{"formula": "BiSbSeTe2", "sg": "C2/m, monoclinic", "xc": "PET-OMat-S+D3(BJ) (machine-learned potential)", "G_VRH [GPa]": 15.36, "aggregate Young's modulus Y (VRH) [GPa]": 39.27}
{"formula": "VSnSe4", "sg": "P2/m", "case": "sheet, 1 layer", "xc": "PBE+D3(BJ)", "near-Fermi-level density of states (DOS, window half-width ≈ 0.2 eV) [states/eV per atom]": 0.515, "spin polarization near the Fermi level [%]": 66.51, "highest spin magnetic moment among all atomic sites [Bohr magnetons]": 1.097}
{"formula": "Zn4Cd4S4Se3Te", "sg": "Pm, monoclinic", "xc": "PBEsol", "computed energy gap [eV]": 0.46}
{"formula": "Ti2OS2", "sg": "P-6m2", "case": "(11-20) surface, 10.0 Å film", "xc": "PBEsol", "specific surface energy [J m⁻²]": 0.91}
{"formula": "AuIn2", "case": "(111) slab, about 11 Å thick, with Al for the outermost In", "xc": "PBE", "near-Fermi-level density of states (DOS, window half-width ≈ 0.2 eV) [states/eV per atom]": 0.395}
{"formula": "TiMoFe2", "sg": "P4/mmm", "case": "(110) surface, 6.3 Å film", "xc": "LDA", "near-Fermi-level density of states (DOS, window half-width ≈ 0.2 eV) [states/eV per atom]": 0.943, "spin polarization near the Fermi level [%]": 3.37, "highest spin magnetic moment among all atomic sites [Bohr magnetons]": 1.109}
{"formula": "o-HfO2", "sg": "Pca21, orthorhombic", "case": "Ti-for-Hf substitution, 1 in 8", "xc": "PBEsol", "a-axis lattice constant [Å]": 5.209, "lattice parameter b [Å]": 4.979, "length of lattice vector c [Å]": 5.015, "mean dopant–neighbour distance over the 7 closest atoms [Å]": 2.076, "volumetric strain based on volume per atom [%]": -1.655}
{"formula": "B19 TiPt", "sg": "Pmma", "case": "(100) surface, 9.1 Å film", "xc": "MEAM (force field)", "specific surface energy [J m⁻²]": 2.51}